Computed values

The (112) surface of HfZr3O8 (P-1) was studied in r²SCAN, where its surface formation energy equals 1.18 J/m2.
Within band alignment in G0W0 (on r²SCAN's bands), MgZn2O3(010) surface (Imm2, orthorhombic) (against: water) is found to have a G₀W₀ band-edge margin for HER at pH 7 of 0.02 eV, a G0W0 driving force for oxygen evolution at pH 7 of 2.58 eV and a limiting overpotential available for photocatalytic splitting of neutral water from G_0W_0 band edges of 0.02 eV.
Sr2Nb8O11 (I4/mmm, tetragonal) was studied in r²SCAN, where its formation energy from the elements equals -2.51 eV per atom.
Ti6PtZn (Pm-3, cubic) was studied in r²SCAN, where its formation energy from the elements equals -0.40 eV per atom.